When a Ta atom (bonded to 6 N at 2.21 to 2.29 Å and 1 Ta at 2.75 Å; 2.2 Å into the electrode from the electrode's outer plane) in a stack of amorphous HfO$_{2}$ layer between (001)-oriented TaN electrodes is calculated with PBEsol ΔSCF on r2SCAN geometries (remark: atoms' shifts narrowly missed their lab check; one small model of the interface), the E$_{B}$^F(Ta 4f, solid) − E$_{B}$^V(Ta 4f, TaF$_{5}$ gas) is -11.66 eV, the Ta 4f core-level shift relative to the mean binding energy inside the electrode is -0.33 eV, the initial-state ΔBE(Ta 4f) vs. mean line in the electrode interior is -0.34 eV and the Ta 4f BE shift due to final-state effects, relative to the mean BE inside the electrode is 0.01 eV.